{"formula": "tetragonal GeP(110) surface", "case": "outermost layer GeP, subsurface GeP", "xc": "r2SCAN meta-GGA", "work function [eV]": 4.48}
{"formula": "Y3FeGa3Ge2(11-20) surface", "sg": "P-62m, #189", "case": "outermost layer 2 Ga, subsurface FeGe2", "xc": "r2SCAN meta-GGA", "work function [eV]": 4.36}
{"formula": "FeSi-type RuSi", "sg": "P213", "case": "(111) surface, ending in half a plane of Ru over Si", "xc": "r2SCAN meta-GGA", "work function [eV]": 4.80}
{"formula": "SrLaGa4(0001) surface", "sg": "P6/mmm, #191", "case": "outermost layer 2 Ga, subsurface La", "xc": "r2SCAN meta-GGA", "work function [eV]": 4.37}
{"formula": "NbCoRuZn(110) surface", "sg": "F-43m, #216", "case": "outermost layer NbCoRuZn, subsurface NbCoRuZn", "xc": "r2SCAN meta-GGA", "work function [eV]": 4.57}
{"formula": "SmPdSb(10-10) surface", "sg": "P63/mmc, #194", "case": "outermost layer half a layer of Sm, subsurface PdSb", "xc": "r2SCAN meta-GGA", "work function [eV]": 2.18}
{"formula": "Mg3RuPd2Sn3(11-20) surface", "sg": "P-62m, #189", "case": "outermost layer 2 Sn, subsurface RuPd2", "xc": "r2SCAN meta-GGA", "work function [eV]": 4.51}
{"formula": "Fe6AlSi", "sg": "P4/mmm", "case": "(100) surface, ending in Fe2AlSi over 4 Fe", "xc": "r2SCAN meta-GGA", "work function [eV]": 4.60}
{"formula": "Ba3AlO(100) surface", "sg": "Pm-3m, #221", "case": "outermost layer BaAl, subsurface Ba2O", "xc": "r²SCAN+rVV10", "work function [eV]": 2.66}
{"formula": "Sr2CaAg2Al7(10-11) surface", "sg": "R-3m, #166", "case": "outermost layer half a layer of Ca, subsurface Al", "xc": "r2SCAN meta-GGA", "work function [eV]": 2.74}
{"formula": "MgTi3V5O16(100) surface", "sg": "P1, #1", "case": "outermost layer half a layer of O, subsurface O", "xc": "r2SCAN meta-GGA", "work function [eV]": 4.49}
{"formula": "Sc5AsTe5(010) surface", "sg": "C2/m, #12", "case": "outermost layer Sc5AsTe5, subsurface Sc5AsTe5", "xc": "r²SCAN+rVV10", "work function [eV]": 3.84}
{"formula": "D0a NbNi3(010) surface", "case": "outermost layer half a layer of Ni, subsurface NbNi", "xc": "r2SCAN meta-GGA", "work function [eV]": 4.49}
{"formula": "ScRh2Ge(001) surface", "sg": "I4/mmm, #139", "case": "outermost layer 2 Rh, subsurface ScGe", "xc": "r2SCAN meta-GGA", "work function [eV]": 4.80}
{"formula": "IrGe4(0001) surface", "sg": "P3121, #152", "case": "outermost layer half a layer of Ge, subsurface Ge", "xc": "r2SCAN meta-GGA", "work function [eV]": 4.64}
{"formula": "V3Cr2Ga(101) surface", "sg": "P4/mmm, #123", "case": "outermost layer 0.5 Cr (out of VCr), subsurface VCr0.5 (out of VCr) and VGa", "xc": "r2SCAN meta-GGA", "work function [eV]": 3.76}
{"formula": "Ta4CN3(111) surface", "sg": "Pm-3m, #221", "case": "outermost layer 4 Ta, subsurface CN3", "xc": "r2SCAN meta-GGA", "work function [eV]": 4.91}
{"formula": "SrRh2B2(001) surface", "sg": "Fddd, #70", "case": "outermost layer Rh, subsurface SrB2", "xc": "r2SCAN meta-GGA", "work function [eV]": 3.02}
{"formula": "Zr6C3N2(131) surface", "sg": "C2/m, #12", "case": "outermost layer Zr6C3N2, subsurface Zr6C3N2", "xc": "r2SCAN meta-GGA", "work function [eV]": 3.10}
{"formula": "Sr3Ag2Al7(0001) surface", "sg": "R-3m, #166", "case": "outermost layer half a layer of Al, subsurface Sr", "xc": "r2SCAN meta-GGA", "work function [eV]": 2.48}
{"formula": "Y5Ir2(001) surface", "sg": "C2/c, #15", "case": "outermost layer YIr, subsurface Y", "xc": "r2SCAN meta-GGA", "work function [eV]": 3.19}
{"formula": "half-Heusler MgPtSb", "sg": "F-43m", "case": "(110) surface, ending in MgPtSb over MgPtSb", "xc": "r2SCAN meta-GGA", "work function [eV]": 4.41}
{"formula": "Mg4InSn5(100) surface", "sg": "P4/mmm, #123", "case": "outermost layer Mg4In, subsurface 5 Sn", "xc": "r2SCAN meta-GGA", "work function [eV]": 3.59}
{"formula": "Tm3Ir(010) surface", "sg": "Pnma, #62", "case": "outermost layer Tm, subsurface TmIr", "xc": "r2SCAN meta-GGA", "work function [eV]": 2.89}